Compound & Symmetry & Case & Functional & Remark & Result & experiment \\
\hline
AgCu4(AsO4)3 & C2/c, No. 15 & - & r2SCAN meta-GGA & - & mean force-constant self-term for Ag 45 N/m; mean force-constant self-term for Cu 207 N/m; mean force-constant self-term for As 706 N/m; mean force-constant self-term for O 256 N/m & - \\
Zr5Te6 & P-3m1, No. 164 & calculated at 300 K & r2SCAN+rVV10 & metallic, and in good metals electrons carry most of the heat; the lattice part leaves out scattering by electrons, so may be too high & lattice thermal conductivity 1.4 W m⁻¹ K⁻¹; isotopically pure κ_ph 1.4 W m⁻¹ K⁻¹; lattice contribution to the thermal conductivity with 100 nm grains 1.0 W m⁻¹ K⁻¹; thermal diffusivity due to phonons 0.89 mm²/s; constant-volume heat capacity 1.54 MJ/(m³ K); C_v-weighted anharmonic phonon linewidth as % of frequency 2.5 & - \\
MoO3 & P63/m, No. 176 & - & r2SCAN meta-GGA & - & static relative permittivity 10.1 & MoO3 (Pnma): static permittivity = 35 (298 K) \\
Cd2P3Cl & C2/c, No. 15 & - & r2SCAN meta-GGA & - & d_NN(P–P) 2.19 Å; first-neighbor distance r(Cd–P) 2.54 Å; first-neighbor distance r(Cd–Cl) 2.72 Å & - \\
SrCuInSe3 & P21/m, No. 11 & - & r2SCAN+rVV10 & - & c_V(298 K) 0.288 kJ/(kg K) & - \\
Sc2Ti2O7 & C2/m & holes & r2SCAN + SOC & - & peak thermoelectric power factor per relaxation time at 300 K 25 ×10¹⁰ W/(m K² s); peak thermoelectric power factor per relaxation time at 600 K 38 ×10¹⁰ W/(m K² s); peak thermoelectric power factor per relaxation time at 900 K 41 ×10¹⁰ W/(m K² s) & - \\
CaIn2SnO6 & R3, No. 146 & calculated at 600 K & r2SCAN meta-GGA & - & cubic anharmonicity of the forces at classical thermal amplitudes as a percentage of the harmonic term 22; Γ_4ph as a percentage of Γ_total for heat-carrying phonons 7; wave-like tunneling share of κ_L in percent 10 & - \\
MgAl2Te2Se2 & C2, No. 5 & - & r2SCAN+rVV10 and r2SCAN & - & elastic constant C11 73.2 GPa; elastic constant C12 31.3 GPa; elastic constant C13 14.3 GPa; elastic constant C22 47.9 GPa; elastic constant C23 29.9 GPa; elastic constant C33 56.4 GPa & - \\